Simulation summary

crystal & symmetry & theory & net spin moment [μB/atom] \\
\hline
CuCo$_3$AlTa & R3m & DFT-PBEsol & 0.24 \\